## first transition state for Ge-Si bond breaking in aqueous etching of SiGe (cluster model Ge(SiH3)3-SiH3, H2O attack assisted by NH3), 3 further explicit waters, etchant at 1 mol/L, direct path with no adduct; at this point: Ge-O forms and Ge-Si breaks
B3LYP-D4/C-PCM results
Ge–Si distance to the leaving group: 2.830 Å
magnitude of the imaginary wavenumber: 90 cm^-1
Ge···O distance for the bond being formed: 1.943 Å
attack angle relative to the bond to the leaving group: 82 degrees